First-principles data

* (ClF)(Cl₂)₂ (Cm): r2SCAN+rVV10 ΔE(VB1–VB2) 0.12 eV
* Cs₂Cu₂PaSe₄ (C2/m): r2SCAN+rVV10 electron effective mass m_e* at 5° from c 0.73 m_0, effective electron mass in the b direction 1.3 m_0, electron effective mass m* along a direction tilted 5° from the reciprocal axis a* 9.0 m_0
* CdVI4 (C2/m): r2SCAN+U+rVV10 shifted to the HSE06 gap zero-frequency electronic refractive index 2.21, optical permittivity ε_opt 4.88, n(589 nm) 2.31, birefringence in the long-wavelength limit 0.086, birefringence Δn at 589 nm 0.116, Abbe value 15
* W₃B₂ (P4/mbm): r²SCAN unscreened Drude plasma frequency ħω_p 6.06 eV, smallest principal Drude plasma energy ħω_p 5.51 eV, −Re(ε)/Im(ε) at a wavelength of 633 nm 0.62, solar absorptance α_s (opaque) 32 %, luminous transmittance of a 10 nm thick film 20 %, hyperbolic bandwidth 0.00 eV
* ordered Ba₀.₅Ca₀.₅InSn (P3̄m1): r²SCAN ρλ along the worst axis 30.5 ×10⁻¹⁶ Ω m²
* NbCoGa₅ (P4/mmm): r²SCAN absorption cross section per unit volume of a small sphere in water from 400 to 700 nm 14 μm²/μm³, absorption cross section per unit volume of a small sphere in water from 700 to 1350 nm 6.5 μm²/μm³
* KCa₂AcTe₄ (P2/m): r2SCAN+rVV10 formation energy -1.80 eV/atom
* La2Ni4Ga3 (Cmce): r²SCAN ε_1 at 633 nm -1.3, Im(ε) at 633 nm 22